rhombohedral NaCdF3 (R3c)
functional: r²SCAN
theoretical density: 4.50 g/cc
formation energy with respect to competing phases: 20 meV per atom
cohesive energy: 3.61 eV/atom

monoclinic Ba6(Te2O6)(TeO3)2Br4 (C2/m)
functional: r²SCAN+rVV10
theoretical density: 5.39 g/cc
formation energy with respect to competing phases: -43 meV per atom
cohesive energy: 4.73 eV/atom

triclinic Na2Ca(CO3)2 (P1)
functional: r²SCAN
theoretical density: 2.60 g/cc
cohesive energy: 5.42 eV/atom
lab value: Na2Ca(CO3)2 (nyerereite, Cmc21): density 2.417 g/cm³

rhombohedral NaLi2Sb (R3m)
functional: r²SCAN
theoretical density: 3.23 g/cc
formation energy with respect to competing phases: 56 meV per atom
cohesive energy: 2.34 eV/atom